[PBE0] Ca₂Hf₃O₈ [C2/m, No. 12]: magnetic moment = 0.00 μB/atom